rutile SnO₂ [P4₂/mnm], Ag_Sn center, charge 0, spin 1/2, about C2h symmetry, nucleus: O with 1 Ag at 2.03 Å and 2 Sn at 2.07 to 2.09 Å, 2.03 Å from the atom with the most spin, mean of 2 alike by PBEsol on HSE06 geometries → isotropic ¹⁷O HFCC -13.2 MHz, electron–nuclear dipolar coupling constant T for ¹⁷O (A∥ = A_iso + 2T) -5.75 MHz, electric quadrupole interaction constant eQV_zz/h of O-17 9.08 MHz, spin-up minus spin-down electron count in the atom's Voronoi cell 0.033 electrons
diffusion of the pair of substitutional W and a vacancy on Ta sites along the (11-21) twin boundary in WC-type TaN by DFT-PBEsol (remark: not checked against measurements) → migration barrier along [11̄00] 2.72 eV, migration barrier along [112̄6̄] 2.29 eV
amorphous In-Ga-Zn-O (In:Ga:Zn = 1:4:1), In atom (bonded to 6 O at 2.07 to 2.48 Å), defect-free, quenched sample 4 by LAK on r2SCAN geometries (remark: such values missed their lab check, which had only other elements; a learned potential made the glass) → ¹¹⁵In quadrupolar coupling constant C_Q 180 MHz
silicon (001) (clean, 2x1 reconstruction), band of the wag of BH2 bonded to Si and Sn (one mode per cell) at the reacting site after the step BH3(g) → BH2* + H* (at the two atoms of one dimer (bare Si and bare Sn)), 2.4 nm² cell by DFT-PBEsol (remark: not checked against measurements; the product may have lower forms; rough, from few k-points) → sum of the two in-plane components of the infrared intensity per cell 100 km/mol
zinc-blende GaSb [F-43m], O on Sb's site, charge +1, atom: Ga with 1 O at 2.02 Å and 3 Sb at 2.67 to 2.75 Å, 2.0 Å from the defect by PBEsol ΔSCF on r2SCAN geometries (remark: such values missed their lab check, which had only other elements; one k-point can split like atoms by about 0.3 eV; less sure, as charge may have moved towards the hole) → binding-energy shift of the Ga 2p photoemission peak from its position in the defect-free material 0.50 eV
HfF₄(1̄11) surface, reaction Hf(OCH3)2* + 2 F* → Hf vacancy + HfF2(OCH3)2(g) at a top Hf atom (originally bonded to 6 F), 1.78 nm² cell by ωB97M-V//r2SCAN+rVV10 (remark: not checked against measurements; a state may be metastable) → desorption energy of the etching product 3.44 eV
RuSi [Pm3̄m], Osᵢ center by RPBE on r2SCAN geometries (remark: not checked against measurements; it pushes an atom of Ru off its site) → dissolution energy of Os, referenced to bulk Os 7.25 eV
oxygen vacancy in amorphous In–Zn–O (In:Zn = 5:1), 174-atom sample no. 5, Fermi level at the conduction band minimum, against ½O2 by HSE06 (relaxed in HSE06) (remark: a learned potential made the glass; not checked against measurements; corrected for the glass's own relaxation) → formation energy of the energetically most favourable site, charge +2 1.14 eV